BrCl3CsOV (space group P1)
functional: TPSS
remark: doubtful: it includes the strain energy of another functional's geometry
heat of formation: -1.55 eV/atom

In2Ru3Ta (space group P4/mmm)
functional: DFT-HSE06
heat of formation: -0.41 eV/atom

AlGeLa (space group I4_1md)
functional: vdW-DF2
remark: doubtful: it includes the strain energy of another functional's geometry
heat of formation: -0.57 eV/atom

HfN2Sc2 (space group R-3m)
functional: SevenNet-0 (machine-learned potential)
remark: doubtful: it includes the strain energy of another functional's geometry
heat of formation: -1.56 eV/atom